{"formula": "orthorhombic MoW2NbS8", "sg": "Pmm2", "case": "-1% biaxial strain in the (010) plane", "xc": "DFT-LDA", "electronic density of states near the Fermi level (within about 0.4 eV) [states/eV per atom]": 0.234}
{"formula": "Nb4AlC3", "sg": "P63/mmc", "case": "+3.6% shear strain between [1-100] and [11-20]", "xc": "GGA-PBE", "electronic density of states near the Fermi level (within about 0.4 eV) [states/eV per atom]": 0.297, "strain energy [meV/atom]": 8.070, "shear stress [GPa]": 5.364}